First-principles data

r2SCAN+rVV10 predicts that TaBiK2O6 (Fm-3m) has a D_calc of 7.00 g/cm^3 and a cohesion energy of 5.12 eV per atom.
r2SCAN+rVV10 predicts that Pt2IrY5As2 (Cmcm) (spin polarization neglected) has a D_calc of 8.54 g/cm^3, a cohesion energy of 6.13 eV per atom and a N(EF) of 0.383 per eV per atom.
r2SCAN+rVV10 gives Zn2HgF6 (P-31m) a D_calc of 6.32 g/cm^3, a formation energy ΔEcp relative to the most competing phases of 31 meV per atom and a cohesion energy of 3.29 eV per atom.
r2SCAN gives K2PtCl6-type K2SiH6 a D_calc of 1.60 g/cm^3, a formation energy ΔEcp relative to the most competing phases of -84 meV per atom and a cohesion energy of 2.52 eV per atom.